First-principles data

Calculations on Li_{Ga}–Li_{i} in gallium mononitride (charge -1, Cs symmetry) with DFT-r2SCAN (remark: further local modes may be missing) yield a bond length Li-N (the 2nd shortest at the defect) of 1.901 Å, a bond length Li-N (the shortest at the defect) of 1.846 Å and a net spin moment of 0 μB.